Compound & System & Theory & Remark & Result \\
\hline
Si(100)-(2×1), with one H on each dimer atom, then modified (H replaced by F: 1.7 per nm²) & recoil ejection of SiF from the surface, kick along the outward normal to the group SiF as a whole, which has 3 Si-Si bonds to the surface and whose Si lies 1.51 Å below the highest atom, 1.18 nm² cell at 0 K & RPBE on r2SCAN geometries & the same calculation in r2SCAN missed its lab check on differences between elements' cohesive energies & energy required to fully detach neutral SiF without re-optimisation of either fragment 5.69 eV \\
fluorinated (-111) surface of monoclinic HfO$_{2}$ with 18.3 fluorine atoms per square nanometer & recoil ejection of F from the surface, F bonded to 2 Hf atoms of the slab and 0.78 Å lower than the highest atom, initial velocity along the outward normal, 1.31 nm² supercell, T = 0 K & r2SCAN+rVV10 on r2SCAN geometries & not checked against measurements & unrelaxed removal energy of neutral F (all atoms fixed) 7.34 eV \\